Calculated properties

r2SCAN+rVV10 with HSE06 band edges predicts that titanium dioxide (101) (I41/amd) grown on cubic gallium antimonide (110) has a band offset VBM(film) − VBM(substrate) of -2.95 eV and a band offset CBM(film) − CBM(substrate) of 0.03 eV.
r2SCAN+rVV10 with HSE06 band edges predicts that tetragonal Ga2AsP(001) [zincblende (100)] grown on rhombohedral La4Ti3O12(10-14) has a band offset VBM(film) − VBM(substrate) of 2.71 eV and a band offset CBM(film) − CBM(substrate) of -0.02 eV.
r2SCAN+rVV10 with HSE06 band edges gives P-4m2 Si3Ge(112) [diamond structure (110)] on F-43m ScNiBi(110) a band offset VBM(film) − VBM(substrate) of -0.27 eV and a band offset CBM(film) − CBM(substrate) of 0.35 eV.
r2SCAN+rVV10 with HSE06 band edges predicts that I-42d AgAlSe2(101) on Amm2 BaTiO3(010) has a band offset VBM(film) − VBM(substrate) of 2.65 eV and a band offset CBM(film) − CBM(substrate) of 1.45 eV.
r2SCAN+rVV10 with HSE06 band edges gives tetragonal tin dioxide (110) grown on cubic strontium titanate (110) a band offset VBM(film) − VBM(substrate) of -0.97 eV and a band offset CBM(film) − CBM(substrate) of -1.45 eV. Experiment gives the interface of SnO2 with SrTiO3 a valence band offset of 0.85 eV (SrTiO3's edge is the higher).
r2SCAN+rVV10 with HSE06 band edges predicts that I-42m Ag2ZnSnS4(001) on Fm-3m K2Pt(110) has a band offset VBM(film) − VBM(substrate) of -0.76 eV and a band offset CBM(film) − CBM(substrate) of -1.26 eV.
r2SCAN+rVV10 with HSE06 band edges predicts that Fm-3m K2Se(110) on F-43m AlP(110) has a band offset VBM(film) − VBM(substrate) of -0.79 eV and a band offset CBM(film) − CBM(substrate) of -0.10 eV.
r2SCAN+rVV10 with HSE06 band edges gives hexagonal SrIn2P2(10-10) grown on cubic germanium telluride (110) a band offset VBM(film) − VBM(substrate) of 0.66 eV and a band offset CBM(film) − CBM(substrate) of 1.38 eV.
r2SCAN+rVV10 with HSE06 band edges predicts that cubic KHgF3(110) grown on tetragonal hafnium oxide (100) has a band offset VBM(film) − VBM(substrate) of 0.57 eV and a band offset CBM(film) − CBM(substrate) of -3.56 eV.
r2SCAN+rVV10 with HSE06 band edges predicts that orthorhombic barium germanate (001) grown on rhombohedral iridium trifluoride (11-20) has a band offset VBM(film) − VBM(substrate) of -2.83 eV and a band offset CBM(film) − CBM(substrate) of -0.55 eV.
r2SCAN+rVV10 with HSE06 band edges gives Fd-3m MgAl2O4(100) on P42/nmc ZrO2(001) a band offset VBM(film) − VBM(substrate) of -0.94 eV and a band offset CBM(film) − CBM(substrate) of 0.64 eV.
r2SCAN+rVV10 with HSE06 band edges predicts that monoclinic niobium pentoxide (100) grown on trigonal SrMg2Sb2(0001) has a band offset VBM(film) − VBM(substrate) of -4.00 eV and a band offset CBM(film) − CBM(substrate) of -1.19 eV.